First-principles data

* hcp Cu in P63/mmc, (11-20) surface, 5.1 Å film: GGA-PBEsol (remark: doubtful: it includes the strain energy of another functional's geometry) surface formation energy 2.15 J/m^2 [experiment: Cu (Fm-3m): mean surface energy 1.7 J/m² (solid-vapor)]
* NaAgO2 in C2/m, (100) surface, 11.2 Å film: GGA-PBEsol surface formation energy 0.25 J/m^2
* cobalt(II) telluride (CoTe) in P6_3/mmc, (10-10) facet, 13.3-Å-thick slab: GGA-PBE (remark: doubtful: it includes the strain energy of another functional's geometry) surface formation energy 0.85 J/m^2
* TiGe2O6(001) in C2, 5.8-Å-thick slab: r2SCAN+rVV10 (remark: doubtful: it includes the strain energy of another functional's geometry) surface formation energy 1.64 J/m^2
* potassium sodium chloride (K2NaCl3) in I4/mmm, (110) facet, 9.3-Å-thick slab: GGA-PBE surface formation energy 0.10 J/m^2
* TiSiC2(11-20) in P6_3mc, 6.4-Å-thick slab: GGA-PBE surface formation energy 1.79 J/m^2
* La-Cu compound LaCu2 in P6/mmm, (10-11) facet, 5.3-Å-thick slab: GGA-PBEsol surface formation energy 0.94 J/m^2
* hafnium tantalum niobium carbide (HfTaNbC3) in Imm2, (100) facet, 9.5-Å-thick slab: PET-MAD-S 1.6 (machine-learned potential) surface formation energy 3.65 J/m^2